* trigonal InAlPAs [P3m1], biaxially strained by -0.5% in the (0001) plane: GW (G0W0@PBE) calculated bandgap energy 1.96 eV
* tetragonal ordered W₀.₅Mo₀.₅O₃ [P4mm], at 1.5 GPa: DFT (PBE) calculated bandgap energy 0.19 eV